SnNbSeS3 [Pm, no. 6], 2D sheet, 2 layers thick | PET-OMat-S (machine-learned potential) (remark: doubtful: it includes the strain energy of another functional's geometry) | energy of cleavage: -0.10 J/m²
Sn2Pt2S7Se [Cm], sheet, 2 layers | r2SCAN+D3(BJ) | energy of cleavage: 0.32 J/m²
SnGeS4 [I41/a], sheet, 3 layers | MACE-MPA-0+D3(BJ) (machine-learned potential) | energy of cleavage: 0.35 J/m²
2H-tantalum disulfide [P6_3/mmc, no. 194], 2D sheet, 2 layers thick | PBE+D3(BJ) | energy of cleavage: 0.59 J/m²
platinum disulfide [P-3m1, no. 164], 2D sheet, 3 layers thick | PBE+D3(BJ) | energy of cleavage: 0.62 J/m²
TiSeTe [P3m1], sheet, 1 layer | rev-vdW-DF2 | energy of cleavage: 0.38 J/m²
Ta2PdSe6 [C2/m], sheet, 1 layer | PBE+D3(BJ) | energy of cleavage: 0.53 J/m²
graphite (C) [P63/mmc], sheet, 5 layers | rev-vdW-DF2 (remark: doubtful) | energy of cleavage: 0.40 J/m²